amorphous indium-zinc oxide (2:1 In:Zn), O atom (bonded to 3 In and 1 Zn; 3.75 Å from the defect) at interstitial H (charge -1; as a hydroxyl; nearest metals Zn at 2.2 Å, In at 2.3 Å, In at 2.4 Å, In at 2.6 Å and Zn at 2.7 Å) by HSE06 on r²SCAN geometries (remark: such values missed their lab check; a learned potential made the glass; it may ionize in a larger cell; metals trap two of the electrons, and in HSE06 such forms are almost never as stable as charge +1; includes a lasting rearrangement of the glass) → ¹⁷O NMR quadrupolar coupling parameter C_Q 2.15 MHz
hydrogenated amorphous silicon carbide (SiC:H) with 42% H (modelled as Si40C44H60), reaction Si-C + HBr → Si-Br + H-C of one molecule with one Si-C bond, at one 1.88 Å bond picked as typical, with the attacked Si bonded to 3 C and 1 Si, and the leaving C to 2 H and 2 Si at angles of 101°, 113° and 116° to the bond by PBE0-D3(BJ) on r²SCAN+rVV10 geometries (remark: the glass is a bond-switching model) → theoretical band gap at Γ of the host cell before the molecule is added 4.57 eV, theoretical cell bandgap at the Γ point with the molecule adjacent, prior to reaction 4.48 eV, theoretical Γ–Γ gap of the periodic cell in the product configuration 4.54 eV